{"formula": "strontium digermanide", "sg": "P-3m1", "xc": "BLYP", "heat of formation [eV per atom]": -0.51}
{"formula": "CeSi", "sg": "Pnma", "xc": "BLYP", "heat of formation [eV per atom]": -0.56}
{"formula": "CsBiGeS₄", "sg": "P2₁/c", "xc": "HSE06+D3", "heat of formation [eV per atom]": -0.78}
{"formula": "Cr5Si3", "sg": "I4/mcm", "xc": "optB88-vdW", "heat of formation [eV per atom]": -0.21, "observed": "formation enthalpy -64 kcal/mol (298 K)"}
{"formula": "beta-Ga2Se3", "sg": "Cc", "xc": "rev-vdW-DF2", "heat of formation [eV per atom]": -0.56, "observed": "Ga2Se3 (phase not stated): formation enthalpy -405.85 kJ/mol, or -0.84127 eV/atom (298 K)"}
{"formula": "europium(III) tungstate", "sg": "C2/c", "xc": "HSE06+D3", "remark": "D3 may have made this false", "heat of formation [eV per atom]": -2.46}
{"formula": "Nd₃Ni₁₃B₂", "sg": "P6/mmm", "xc": "B3LYP", "heat of formation [eV per atom]": -0.40}
{"formula": "B11 TiAu", "xc": "r²SCAN, corrected for spin-orbit coupling", "heat of formation [eV per atom]": -0.50}